Simulation summary

At the r2SCAN+rVV10 level, a free-standing (111) film of 6 cation layers cut from polar orthorhombic (Pca21) Hf0.5Zr0.5O2 (polar axis c, Hf and Zr in alternate planes, with 1 × (OH⁻ added on the positive face and H⁺ added on the negative face), doped with 2 Y for Hf and 1 O vacancy per 45 Å² cell, dopants in the outermost cation layer at the polarization's negative face) (remark: not checked against measurements; includes a lasting rearrangement of the host; sensitive to the arrangement of H; the k-mesh can miss a band edge) shows an ionization energy I at the face with positive polarization charge of 6.58 eV, an IE of the P⁻ face of 5.02 eV, an electron affinity χ of the positively poled surface of 2.68 eV, an EA of the negatively polarized surface of 1.12 eV and a calculated bandgap (counting any surface states) of 3.9 eV.
At the r2SCAN+rVV10 level, a free-standing (110) film of 4 cation layers cut from rutile (P42/mnm) TiO2 (2×1 cell, with 1 × (O replaced by 2 Cl) on each face per 38 Å² cell) (remark: not checked against measurements; the k-mesh can miss a band edge) shows an average ionization potential of the two surfaces of 8.31 eV, a depth of the conduction band minimum below the vacuum level, averaged over both faces of 5.88 eV and a calculated bandgap (counting any surface states) of 2.4 eV.
According to r2SCAN+rVV10, a freestanding (111)-oriented monoclinic Hf0.5Zr0.5O2 (P21/c) thin film with a thickness of 6 cation layers (Hf and Zr in alternate planes, bare, doped with 1 La for Hf and 1 interstitial H per 49 Å² cell, dopants in the second cation layer) (remark: not checked against measurements; the k-mesh can miss a band edge) has an ionisation energy I for the face near the dopant sites of 6.64 eV, an ionization energy at the surface far from the dopants of 6.67 eV, an electron affinity of the surface near the dopants of 2.84 eV, a χ (surface far from the dopants) of 2.87 eV and a calculated bandgap (counting any surface states) of 3.8 eV.
At the r2SCAN+rVV10 level, a freestanding ZnO thin film with (0001) orientation and 7 cation layers derived from the wurtzite structure (P63mc) (2×2 cell, with 2 × (OH⁻ added on the positive face and H⁺ added on the negative face), doped with 1 Ga for Zn and 1 N for O per 36 Å² cell, dopants in the outermost cation layer at the polarization's negative face) (remark: not checked against measurements; sensitive to the arrangement of H; the k-mesh can miss a band edge) shows an ionization energy I at the face with positive polarization charge of 4.26 eV, an IE of the P⁻ face of 4.67 eV, an electron affinity χ of the positively poled surface of 2.98 eV, an EA of the negatively polarized surface of 3.39 eV and a calculated bandgap (counting any surface states) of 1.3 eV.
At the r2SCAN+rVV10 level, a free-standing (001) slab of polar orthorhombic (Pca21) ZrO2 with 2 cation layers (polar axis c, 1×2 cell, with 1 × (O²⁻ added on the positive face and O²⁻ taken off on the negative face) per 53 Å² cell, faces named by its polarization as cut) (remark: not checked against measurements; the film left that phase as it relaxed, and what it became depends on the search; the k-mesh can miss a band edge) shows an ionization energy I at the face with positive polarization charge of 8.18 eV, an IE of the P⁻ face of 8.18 eV, an electron affinity χ of the positively poled surface of 3.94 eV and an EA of the negatively polarized surface of 3.94 eV.
According to one-shot HSE06 on r2SCAN+rVV10 orbitals and geometries, a freestanding (001)-oriented monoclinic HfO2 (P21/c) thin film with a thickness of 6 cation layers (2×1 cell, bare, doped with 1 Y for Hf and 1 interstitial H per 53 Å² cell, dopants in the second cation layer) (remark: not checked against measurements; includes a move of the H to the surface; the k-mesh can miss a band edge) has an ionisation energy I for the face near the dopant sites of 7.15 eV, an ionization energy at the surface far from the dopants of 8.17 eV, an electron affinity of the surface near the dopants of 2.32 eV, a χ (surface far from the dopants) of 3.34 eV and a calculated bandgap (counting any surface states) of 4.8 eV.
According to one-shot HSE06 on r2SCAN+rVV10 orbitals and geometries, a free-standing (-101) film of 8 cation layers cut from monoclinic (P21/c) Hf0.5Zr0.5O2 (Hf and Zr in alternate planes, with 1 NH3 taken up on each face per 35 Å² cell) (remark: not checked against measurements; sensitive to the arrangement of H; the k-mesh can miss a band edge) has an average ionization potential of the two surfaces of 6.34 eV, a depth of the conduction band minimum below the vacuum level, averaged over both faces of 0.95 eV and a calculated bandgap (counting any surface states) of 5.4 eV.